Simulation summary

Within r²SCANh, of the electrons alone, at long wavelengths, LuBiS3 (space group Pnma) is found to have an optical anisotropy Δn of 0.032 and a refractive index of 2.757. LaGaN2 (space group Pna21, No. 33) was studied in r²SCAN, of the electrons alone, at long wavelengths, where its optical anisotropy Δn equals 0.144 and its refractive index equals 2.600. Within r²SCAN, of the electrons alone, at long wavelengths, SnBrF (space group P21/c, No. 14) is found to have an optical anisotropy Δn of 0.126 and a refractive index of 2.000. Within r²SCAN, of the electrons alone, at long wavelengths, Cs2Sc(HPO3)2F (space group P-3m1, No. 164) is found to have an optical anisotropy Δn of 0.047 and a refractive index of 1.603. TaO(AsO4) (space group Cmc21) was studied in r²SCAN, of the electrons alone, at long wavelengths, where its optical anisotropy Δn equals 0.092 and its refractive index equals 1.876. AlBO3 (aluminum orthoborate) (space group P-62c, No. 190) was studied in r²SCAN, of the electrons alone, at long wavelengths, where its optical anisotropy Δn equals 0.066 and its refractive index equals 1.708. Within r²SCAN0, of the electrons alone, at long wavelengths, Rb3ReO5 (space group P-421m, No. 113) is found to have an optical anisotropy Δn of 0.072 and a refractive index of 1.653. Within r²SCANh, of the electrons alone, at long wavelengths, YTiTaO6 (space group Cm) is found to have an optical anisotropy Δn of 0.148 and a refractive index of 2.036. Within r²SCAN, of the electrons alone, at long wavelengths, Ag2Cr3Hf4Si3O24 (space group Pnc2, No. 30) is found to have an optical anisotropy Δn of 0.121 and a refractive index of 1.892. ordered Na1.5Li0.5CN2 (space group R-3, No. 148) was studied in r²SCAN, of the electrons alone, at long wavelengths, where its optical anisotropy Δn equals 0.017 and its refractive index equals 1.601. KGaTe2 (space group C2/c) was studied in r²SCAN, of the electrons alone, at long wavelengths, where its optical anisotropy Δn equals 0.254 and its refractive index equals 2.393. Within r²SCAN, of the electrons alone, at long wavelengths, fergusonite yttrium niobate (space group C2/c, No. 15) is found to have an optical anisotropy Δn of 0.112 and a refractive index of 2.114.